Simulation summary

- KCa3RhO6 (R-3c): r2SCAN principal component of the electric field gradient at the potassium site -7.05 ×10²¹ V/m², η$_Q$(K) 0.00, abs(C$_Q$) for K 10.3 MHz, highest nuclear quadrupole resonance frequency of potassium 5.14 MHz, principal component of the electric field gradient at the calcium site -4.18 ×10²¹ V/m², η$_Q$(Ca) 0.67
- triclinic C$_{14}$H$_{17}$FO$_4$ (P$\bar{1}$, No. 2): r²SCAN+rVV10 shifted to the HSE06 gap refractive index (589 nm, 31° from c) 1.56, 589 nm refractive index along an indicatrix axis inclined at 38° to a 1.74, n(589 nm) at 51° from the b axis 1.79
- monoclinic zirconium zinc silicide Zr$_2$ZnSi$_2$ (C2/m, No. 12): r2SCAN principal component of the electric field gradient at the zinc site 2.86 ×10²¹ V/m², η$_Q$(Zn) 0.43, abs(C$_Q$) for Zn 8.43 MHz, highest nuclear quadrupole resonance frequency of zinc 2.45 MHz
- orthorhombic samarium telluride Sm$_2$Te$_5$ (Cmcm, No. 63): r²SCAN+rVV10 cell volume per atom 30 Å³/atom